r²SCAN+rVV10 gives MoMn3AlAs4 (molybdenum manganese aluminum arsenide) in Cmc21, #36 (remark: the magnetic order is undecided) a largest atomic moment of 3.81 μB, a magnetisation of 0.00 T, a size of the spin polarisation at Fermi level of 0.00 % and a lead of parallel spins over the best other order of -1 meV per magnetic atom.
Experimentally, Sr2Sn (Pnma) has a density of 4.29 g/cm³ (NiSiTi type, X-ray diffraction). DFT-r2SCAN gives the Sr-Sn compound Sr2Sn in Pnma, #62 a density of 4.25 g/cm³, an energy above competing phases of -65 meV/atom and a cohesive energy of 3.04 eV/atom.
DFT-r2SCAN gives the Ti-Co-Rh-In compound TiCoRhIn in F-43m, #216 a formation energy of -0.5 eV per atom.
DFT-r2SCAN gives VWCr2 in Fm-3m a formation energy of 0.0 eV per atom.
DFT-r2SCAN predicts that Cu2FeGaS4 in P21 has a density of 4.30 g/cm³, an energy above competing phases of 14 meV/atom and a cohesive energy of 3.99 eV/atom.
DFT-r2SCAN gives the Ta-Pt compound Ta6Pt in R-3m, #166 a volume of 17 Å³ per atom.
r²SCAN+U predicts that CuNi2PtO5 (copper nickel platinum oxide) in P2/m, #10 has a magnetic moment of 0.1 μB per atom.
DFT-HSE06 gives Sc4V2O9 in P-3c1 a Young's modulus in HSE06 of 201 GPa, a shear modulus of 75 GPa, a bulk modulus of 201 GPa and a shear modulus of the softest plane and direction of 57.3 GPa.